First-principles data

LAK on r2SCAN geometries gives anatase TiO2 (I41/amd) with H on 0.781% of the O sites (4.6×10²⁰ cm⁻³) (periodic array of neutral dopants, at the undoped r2SCAN lattice, no spin-orbit coupling) (remark: not checked against measurements) a Fermi energy above the conduction band edge for jellium doping of the pure host to the same electron density of 0.206 eV.